Calculated properties

When a t-HfO2 (110) slab in vacuum (P42/nmc, 8 cation layers) (indexed on a 3.6 × 3.6 × 5.2 Å cell, bare) is calculated with r2SCAN on r2SCAN+rVV10 geometries (remark: not checked against measurements; it may have no barrier to the lower form; only metastable), the magnitude of the difference between its faces' vacuum levels is 0.07 eV.

When an unsupported (101) nanosheet comprising 3 cationic layers of m-Hf0.5Zr0.5O2 (P21/c) (Hf and Zr in alternate planes, bare) is calculated with r2SCAN+rVV10 (remark: not checked against measurements; the film left that phase as it relaxed, and what it became depends on the search), the magnitude of the difference between its faces' vacuum levels is 0.11 eV.